[TASK on r2SCAN+rVV10 geometries] MFM capacitor at V = 0 (film: Pca21 Hf₀.₅Zr₀.₅O₂ (001), both electrodes: TaN (111) with Ta termination), 8 cation planes thick, ordered alloy, rock-salt TaN strained to fit the film, abrupt single-domain model, polarization counted from cubic fluorite, with 1/2 O added for each outermost cation at its top interface, at the bottom electrode (remark: the same calculation in r2SCAN+rVV10 missed its lab check; an electrode reconstructed; includes any change in the interface's bonding): change in the electron barrier on polarization switching (pointing away from the electrode minus toward it) = -0.87 eV
[LDA on r2SCAN+rVV10 geometries] a shorted capacitor of wurtzite Al0.67Sc0.33N (0001) between Ti-ended TiN(111) electrodes, 8 cation planes thick, ordered alloy with zigzag chains of the rarer cation, rock-salt TiN strained to fit the film, single domain, with Mg in place of all the outermost cations at its top interface, at the top electrode (remark: the same calculation in r2SCAN+rVV10 missed its lab check; the electrode is strained by up to 5.6%; an interface reacted; includes any change in the interface's bonding): change in the electron barrier on polarization switching (pointing away from the electrode minus toward it) = 0.47 eV